{"compound": "RhSn4", "space_group": "P3121", "method": "DFT-r2SCAN", "volume [Å³ per atom]": 23.3}
{"compound": "WMo7Re", "space_group": "C2/m", "method": "DFT-r2SCAN", "volume [Å³ per atom]": 15.6}
{"compound": "K4PbI6", "space_group": "R-3c", "method": "r²SCAN+rVV10", "volume [Å³ per atom]": 42.3}
{"compound": "MgNi4O8", "space_group": "R-3m", "method": "r²SCAN+U+rVV10", "volume [Å³ per atom]": 10.2}